Task: estimate the HISS result for RbBeCl3 (Cmc21) (+1.6% uniaxial strain along [001]).
Answer: computed smallest direct gap 7.470 eV

Task: estimate the PBEsol0 result for Pb2AlNbO6 (Fm-3m) (shear strain of +3.6% between the [001] and [110] directions).
Answer: computed smallest direct gap 4.679 eV

Task: estimate the DFT (r2SCAN) result for LaLuS2 (P4/mmm).
Answer: bulk resistivity at room temperature 35.7 uOhm cm

Task: estimate the rVV10 result for In5GaP2Bi4 (C2) (remark: doubtful: it includes the strain energy of another functional's geometry).
Answer: formation enthalpy 0.02 eV/atom